{"compound": "ScCrFe2C", "space_group": "P4/mmm", "method": "PBEsol+SOC", "net spin moment [μB per atom]": 0.46}